{"compound": "trigonal Sn2CdSe3", "space_group": "P-3m1, No. 164", "system": "in the unit cell of Sn2GeSe3", "method": "GGA-PBE", "mean distance to the nearest neighbour [Å]": 2.942, "mean distance from the Cd site to its 6 nearest neighbours [Å]": 2.884}
{"compound": "GeSb2S4", "system": "free-standing 2D crystal", "method": "GGA-PBE", "mean distance to the nearest neighbour [Å]": 2.660, "height between the outermost atoms [Å]": 10.14, "lattice constant a [Å]": 3.865, "mean distance from the S site to its first shell of neighbours [Å]": 2.815}